Computed values

formula, system, functional, remark, QCC C_Q for In-115 [MHz], η (EFG)
amorphous phase of InGaZnO4 (270 K/ps quench), "In atom (bonded to 4 O; to 5 O without the defect; 2.36 Å from the defect) at an O vacancy holding one H (charge -1; as H on metal; the missing O was bonded to 2 In and 2 Ga; nearest metals Ga at 2.1 Å, In at 2.4 Å, Ga at 2.4 Å, In at 2.8 Å and In at 3.2 Å)", r²SCAN, "such values missed their lab check, which had only other elements; a learned potential made the glass; it may ionize in a larger cell; metals trap two of the electrons, and in HSE06 such forms are almost never as stable as charge +1; includes a lasting rearrangement of the glass", 334, 0.63